Calculated properties

| formula | method | remark | result |
|---|---|---|---|
| Mg adatom on a freestanding 2H-WSe<sub>2</sub> monolayer | rev-vdW-DF2 | not checked against measurements | E<sub>f</sub>^0 referenced to hcp magnesium 1.11 eV |
| Co_Mo+V_S defect complex in free-standing 2H-MoS<sub>2</sub> single layer | rev-vdW-DF2 | not checked against measurements | formation energy when neutral (from hcp Co, bcc Mo and α-S) 4.95 eV |